Simulation summary

| crystal | space group | case | lab value | method | remark | result |
|---|---|---|---|---|---|---|
| AlSb | F-43m | Au on Al's site | - | HSE | spin-orbit coupling matters here, and is left out; may be too deep; less sure for a partly filled d or f shell | acceptor ionization energy (0/−) 0.45 eV; (0/−) level's depth below the conduction band minimum 1.31 eV; (−/2−) level relative to the valence band maximum 0.83 eV; (−/2−) level's depth below the conduction band minimum 0.92 eV |
| tetragonal GeO2 | - | Hg_{Ge} center, overall spin moment 1 μB when the defect charge is -1, 0 μB when it is -2 | - | HSE | - | (−/2−) level relative to the valence band maximum 2.41 eV; (−/2−) level's depth below the conduction band minimum 1.36 eV |
| ZB InP | - | Mn_{In} center, overall spin moment 4 μB when the defect charge is 0, 5 μB when it is -1 | InP (F-43m): defect level above the valence band = 0.27 eV (for Mn, acceptor), defect level above the valence band = 0.22 eV (for Mn, acceptor (-/0), substitutional on cation site) | r²SCAN | depends on the cell's size; this method missed its lab check | acceptor ionization energy (0/−) 0.19 eV; (0/−) level's depth below the conduction band minimum 0.84 eV |
| ceria (CeO2) | - | Au_{i} center | - | DD-RSH-CAM | a lower state may be missing; spin-orbit coupling matters here, and is left out; less sure for a partly filled d or f shell; r2SCAN misplaces the host's 4f levels; this method missed its lab check | (3+/+) level relative to the valence band maximum 2.16 eV; (3+/+) level's depth below the conduction band minimum 2.97 eV; (+/0) level relative to the valence band maximum 3.45 eV; donor ionization energy (+/0) 1.69 eV |
| 4H-SiC | P6_3mc | Ti_{Si}–C_{i} center, ground-state structure at each charge state q | - | r²SCAN | not checked against measurements | (2+/0) level relative to the valence band maximum 0.70 eV; dε(+2/0)/dP, referenced to the VBM 2 meV/GPa; d[E_C − ε(+2/0)]/dP 0 meV/GPa |
| yttrium atom replacing molybdenum next to a missing sulfur atom in a free-standing 2H-MoS2 monolayer | - | - | - | HSE | a charge is only barely stable; such values missed their lab check | (−/2−) level relative to the valence band maximum 2.10 eV; (−/2−) level's depth below the conduction band minimum 0.12 eV; ε(-1/-2) vs. vacuum -4.27 eV |
| c-BN | - | Gd_{B} center | - | r2SCAN with HSE06 band edges + a polaron self-interaction correction | not converged with the cell's size; the host's gap may be too narrow; 4f levels left out | (+/0) level relative to the valence band maximum 0.70 eV; donor ionization energy (+/0) 5.08 eV |
| α-Al2O3 | R-3c | C on Al's site next to C on O's site, in its lowest form at each charge | - | HSE | not checked against measurements | (−/3−) level relative to the valence band maximum 5.74 eV; dε(-1/-3)/dP, referenced to the VBM 37 meV/GPa; d[E_C − ε(-1/-3)]/dP 14 meV/GPa |
| Si2CN4 | Aea2 | Sr_{Si} center | - | DD-RSH-CAM | - | (4+/2+) level relative to the valence band maximum 1.22 eV; (4+/2+) level's depth below the conduction band minimum 6.24 eV; (2+/0) level relative to the valence band maximum 1.64 eV; (2+/0) level's depth below the conduction band minimum 5.82 eV; acceptor ionization energy (0/−) 2.14 eV; (0/−) level's depth below the conduction band minimum 5.32 eV |
| Zn2SnO4 | P4_122 | Pd_{Zn} center, Wyckoff 4a site, 6-fold coordinated by O, mean neighbour distance 2.13 Å | - | G0W0 from r2SCAN + r2SCAN relaxation energies | less sure for a partly filled d or f shell; the host's gap may be too narrow; not converged with the cell's size; not checked against measurements | (2+/+) level relative to the valence band maximum 1.91 eV |
| ordered Mg0.75Cd0.25Te | P-43m | C_{i} center, alloy with an ordered atomic arrangement | - | DD-RSH-CAM | a lower state may be missing; spin-orbit coupling matters here, and is left out; this method missed its lab check | (3+/+) level relative to the valence band maximum 0.47 eV; (3+/+) level's depth below the conduction band minimum 2.89 eV; (+/0) level relative to the valence band maximum 1.24 eV; donor ionization energy (+/0) 2.12 eV; acceptor ionization energy (0/−) 2.32 eV; (0/−) level's depth below the conduction band minimum 1.03 eV |
| cubic La2O3 | Ia-3 | interstitial Au | - | DD-RSH-CAM | a lower state may be missing; spin-orbit coupling matters here, and is left out; the carriers may be the host's own; less sure for a partly filled d or f shell; r2SCAN misplaces the host's 4f levels; the host's gap may be too wide; the guest may have taken a host atom's site; this method missed its lab check | (+/−) level relative to the valence band maximum 4.06 eV; (+/−) level's depth below the conduction band minimum 2.16 eV |
| C on an outer site of N in free-standing monolayer WSi2N4 | - | - | - | HSE | a shallow level, mostly set by the cell's size; depends on the cell's size; such values missed their lab check | acceptor ionization energy (0/−) 0.45 eV; (0/−) level's depth below the conduction band minimum 2.19 eV; ε(0/-1) vs. vacuum -5.03 eV |
| stibnite Sb2S3 | Pnma | interstitial Ru | - | G0W0 from r2SCAN + r2SCAN+rVV10 relaxation energies | a lower state may be missing; less sure for a partly filled d or f shell; not converged with the cell's size; not checked against measurements | (3+/2+) level relative to the valence band maximum 0.53 eV; (2+/2−) level relative to the valence band maximum 1.24 eV |
| MgO | Fm-3m | Rh on Mg's site, net spin 0 μB at charge +1 and 1 μB at charge 0 | - | r²SCAN | this method missed its lab check | (+/0) level relative to the valence band maximum 3.05 eV; donor ionization energy (+/0) 2.64 eV |
| Al7BN8 | Cm | Si_{i} center, alloy with an ordered atomic arrangement | - | DD-RSH-CAM | a lower state may be missing; not converged with the cell's size; this method missed its lab check | (−/2−) level relative to the valence band maximum 5.07 eV; (−/2−) level's depth below the conduction band minimum 0.83 eV |
| YAG (Y3Al5O12) | - | Ta_{i} center | - | G0W0 from r2SCAN + r2SCAN relaxation energies | a lower state may be missing; spin-orbit coupling matters here, and is left out; less sure for a partly filled d or f shell; a charge may not be stable; the host's gap may be too narrow; not converged with the cell's size; not checked against measurements | acceptor ionization energy (0/−) 6.53 eV |
| ordered In0.125Al0.875N | Cm | Na_{In} center, alloy with an ordered atomic arrangement | - | HSE | the host's gap may be too narrow | acceptor ionization energy (0/−) 1.44 eV; (0/−) level's depth below the conduction band minimum 3.10 eV |
| beta-Ga2O3 | C2/m | S_{O} center, O site type: 3 × Ga at mean 1.91 Å, spin polarization 1 μB at q = +1 and 0 μB at q = 0 | - | HISS | one charge is never the lowest (negative U); this method missed its lab check | (+/0) level relative to the valence band maximum 1.61 eV; donor ionization energy (+/0) 3.78 eV |
| α-GaN | - | Li_{Ga}–Sc_{Ga} center, overall spin moment 2 μB when the defect charge is 0, 1 μB when it is -1 | - | DD-r2SCAN | the spin is unsure | acceptor ionization energy (0/−) 0.90 eV; (0/−) level's depth below the conduction band minimum 2.79 eV |
| beta-Si3N4 | - | Hf_{Si}–Si_{N} center, ground-state structure at each charge state q | - | r²SCAN | the pair may not be bound; not checked against measurements | (−/2−) level relative to the valence band maximum 4.00 eV; dε(-1/-2)/dP, referenced to the VBM 2 meV/GPa; d[E_C − ε(-1/-2)]/dP 12 meV/GPa |
| rhombohedral LaAlO3 | - | vanadium substitutional on Al, overall spin moment 0 μB when the defect charge is +2, 1 μB when it is +1 | - | r²SCAN | this method missed its lab check | (2+/+) level relative to the valence band maximum 1.39 eV; (2+/+) level's depth below the conduction band minimum 3.00 eV |
| zircon-type ZrSiO4 | - | N_{O}–P_{Si} center, ground-state structure at each charge state q | - | DD-r2SCAN | not checked against measurements | (+/0) level relative to the valence band maximum 2.44 eV; dε(+1/0)/dP, referenced to the VBM -6 meV/GPa; d[E_C − ε(+1/0)]/dP 33 meV/GPa |
| bromellite (BeO) | - | Au_{Be} center | - | HSE | spin-orbit coupling matters here, and is left out; less sure for a partly filled d or f shell; the host's gap may be too narrow | (−/3−) level relative to the valence band maximum 7.93 eV; (−/3−) level's depth below the conduction band minimum 1.63 eV |
| BiSbTe3 | P2/m | Si_{Te} center, ordered-alloy host, defect on the 2n Wyckoff position with 1 Sb and 2 Bi neighbours (mean distance 3.04 Å) | - | r2SCAN+rVV10 with HSE06 band edges | an unsure finite-size correction; spin-orbit coupling matters here, and is left out; this method missed its lab check | (0/2−) level relative to the valence band maximum 0.17 eV; (0/2−) level's depth below the conduction band minimum 0.43 eV |
| wurtzite AlN | P6_3mc | Be_{Al} center, overall spin moment 1 μB when the defect charge is 0, 0 μB when it is -1 | - | HSE | - | acceptor ionization energy (0/−) 1.01 eV; (0/−) level's depth below the conduction band minimum 4.59 eV |
| an extra Sn atom in amorphous ZrO2 | - | mean over cells' lowest sites | - | r²SCAN | not checked against measurements; a learned potential made the glass | (4+/2+) level relative to the valence band maximum 2.25 eV; (2+/0) level relative to the valence band maximum 3.36 eV |
| an extra Mo atom in amorphous SrTiO3 | - | mean over cells' lowest sites | - | HSE06 on r2SCAN geometries | not checked against measurements; a learned potential made the glass; an electronic state is unsure | (+/0) level relative to the valence band maximum 3.69 eV |
| B-Nb2O5 | C2/c | interstitial Co | - | G0W0 from r2SCAN + r2SCAN relaxation energies | a lower state may be missing; less sure for a partly filled d or f shell; the host's gap is unsure; not converged with the cell's size; not checked against measurements | (4+/3+) level relative to the valence band maximum 0.92 eV |
| C | Fd-3m | O_{C} center, overall spin moment 0 μB when the defect charge is +2, 1 μB when it is +1 | - | r²SCAN | one charge would lose its carrier to a band; this method missed its lab check | (2+/+) level relative to the valence band maximum -0.08 eV; (2+/+) level's depth below the conduction band minimum 4.44 eV |
| Si2N2O | Cmc2_1 | vanadium substitutional on Si, overall spin moment 1 μB when the defect charge is 0, 2 μB when it is -1 | - | HISS | this method missed its lab check | acceptor ionization energy (0/−) 3.43 eV; (0/−) level's depth below the conduction band minimum 4.00 eV |
| clausthalite (PbSe) | - | Gd_{Pb} center | - | DD-RSH-CAM + a hydrogenic model with r2SCAN's band mass | spin-orbit coupling matters here, and is left out; this method missed its lab check; 4f levels left out | (+/0) level relative to the valence band maximum 0.54 eV; donor ionization energy (+/0) 0.00 eV |